1. WRu4Al3 (I4/mmm, tetragonal): r2SCAN density of states within about 0.2 eV of the Fermi level 0.298 states/eV per atom
2. MnFeAs (F-43m, cubic): PET-OMat-S (machine-learned potential) formation energy -0.2 eV per atom
3. MoFeRhNi (I-4m2), (100) surface, 5.5 Å film: PBEsol work function 4.7 eV
4. rhombohedral BaBiO3 (R-3), Ir substituting for Bi (site 2 of 2), 1 in 8: HSE06 (remark: doubtful: the cell isn't fully relaxed) substitution energy 0.9 eV
5. Hf3S3Se2Te (Cm, monoclinic), two-dimensional (2D) nanosheet, 1L: LDA (remark: doubtful) ionization energy 5.3 eV
6. WCr4Al (F-43m, cubic), point defect W_Cr^×, 24-atom supercell, elemental reference states: SCAN+rVV10 (remark: doubtful: it includes the strain energy of another functional's geometry) formation energy 0.4 eV
7. Pd8Au (I4/mmm, tetragonal): r2SCAN density of states within about 0.4 eV of the Fermi level 1.628 states/eV per atom
8. Sn3PtS8 (P2/m, monoclinic): r²SCAN+D3(BJ) electron effective mass 1.90 electron masses